Crystal, Space group, System, Theory, Remark, Result
amorphous indium gallium zinc oxide with an atomic ratio of In:Ga:Zn = 4:2:3, -, "Zn atom (bonded to 5 O; 3.26 Å from the defect) at interstitial H (charge +1; as a hydroxyl; nearest metals Ga at 2.5 Å, In at 2.5 Å, In at 2.6 Å, Ga at 2.7 Å and In at 2.8 Å)", HSE06 on r2SCAN geometries, "such values missed their lab check; a learned potential made the glass; the sign means little, as η is near 1", quadrupole coupling C_Q of ⁶⁷Zn 13.1 MHz
oxygen vacancy near the a-Al2O3/a-InGa3Zn2O8 interface, -, "0.7 Å into the amorphous Al2O3 from interface 1, at a site bonded to 3 Al", HSE06, one site in one model; one charge is only metastable; a lower structure may be missing; this method missed its lab check; includes rebonding, mass-weighted displacement ΔQ between the charge states (+2/0) 14.1 amu^½ Å
pair of neutral Ca and Rb atoms in vacuum, -, "lowest electronic state found, relative to the separate atoms", scalar-relativistic r2SCAN, not checked against measurements, interaction energy (1.2 Å apart) 69.41 eV; interaction energy (1.3 Å apart) 49.21 eV; interaction energy (1.4 Å apart) 35.39 eV; interaction energy (1.5 Å apart) 25.69 eV; interaction energy (1.6 Å apart) 18.75 eV; interaction energy (1.8 Å apart) 10.24 eV
self-trapped holes (a peroxide at charge +2) in amorphous In-Ga oxide (In:Ga = 1:2), -, "on atoms within a few Å of an O site at the top of the valence band, originally bonded to Ga at 1.84 Å, Ga at 1.88 Å, Ga at 1.96 Å, Fermi level at the conduction band minimum, against the perfect film", HSE06, "a learned potential made the glass; not checked against measurements, and a related check on crystals missed; a single hole may be bound too weakly; one site in one model", formation energy (charge +1) 2.37 eV
a-Si3N4 surface at coverages of 4.3 nm⁻² for F and 4.3 nm⁻² for NH, -, "aniline adsorbed, 1.16 nm² cell", r2SCAN+rVV10, one patch of a glass that a learned potential made; the slab has a lower form, "change in the cell's dipole moment on adsorption (positive if its positive end points outward) 0.40 e Å; zero-point correction to the adsorption energy 0.09 eV; harmonic entropy of adsorption (250 °C, 1 bar) -195 J/(mol K)"
gaseous NbCl4(NHMe), -, -, PBE0-D3(BJ), -, shortest Nb-Cl distance (centre to ligand) 2.290 Å; longest Nb-Cl distance (centre to ligand) 2.331 Å; Nb-N distance (centre to ligand) 1.928 Å; intrinsic atomic orbital charge on the central Nb 1.37 e; Bader charge on the central Nb 2.47 e
3R-zirconium dichloride, R3m, -, optB88-vdW//rev-vdW-DF2, not checked against measurements, harmonic enthalpy of formation at 298 K (from solid Zr and Cl2 gas at 1 bar) -1.923 eV/atom
amorphous SiO2 with 4.1 OH/nm², -, "reaction O-[C3H9Si]* + ZnEt2 → O-ZnEt* + [C3H9Si]Et (ZnEt2 = diethylzinc) at a full inhibitor layer of (dimethylamino)trimethylsilane (bound by SiMe3(NMe2) + H* → SiC3H9* + C2H7N; 2.8 per nm²), 1.45 nm² cell, gas at 10 Pa", transition-state theory on r2SCAN+rVV10, not checked against measurements; one patch of a glass that a learned potential made; the slab has a lower form; with estimated vibrations, log10 of the prefactor of the reaction from the adsorbed state in s⁻¹ (250 °C) 11.3; log10 of the rate constant of the reaction from the adsorbed state in s⁻¹ (250 °C) -7.4